First-principles data

## Ac2ZnPb (Fm-3m)
PET-OMat-S (machine-learned potential) results
remark: without LO-TO splitting
highest phonon wavenumber at q = 0 (without LO–TO splitting): 85 cm^-1

## In1 La2 Ru6 Si3 (Pmm2, no. 25), -1.5% strain applied along the [001] axis
PBEsol results
mean ε_trans: 0.508 %

## Al2 La1 O6 Y1 (R32, no. 155), (0001) in-plane biaxial strain of +1.2%
PBE0@PBE results
calculated minimum direct energy gap: 7.479 eV

## Hf3 Si8 V1 (C222, no. 21)
PET-OMat-S (machine-learned potential) results
cell volume per atom: 15.4 A^3/atom

## TiW2NbC4 (Pmm2)
PBEsol results
density of states within about 0.2 eV of the Fermi energy: 0.677 states/eV per atom

## Hf2 N4 Nb1 V1 (C2/m, no. 12), +1.6% [010] uniaxial strain, lateral dimensions fixed
SevenNet-l3i5 (machine-learned potential) results
strain energy Es: 3.207 meV/atom
uniaxial stress σ (positive in tension): 5.896 GPa

## Se2 Ta1 Te2 W1 (P-6m2, no. 187)
LDA results
remark: doubtful: it includes the strain energy of another functional's geometry
heat of formation: -0.46 eV atom⁻¹

## K1 O3 Rb1 Sn2 (R-3m, no. 166), (0001) in-plane biaxial strain of +0.8%
PBE+D3(BJ) results
strain energy Es: 0.861 meV/atom
mean in-plane normal stress in the tension-positive convention: 0.739 GPa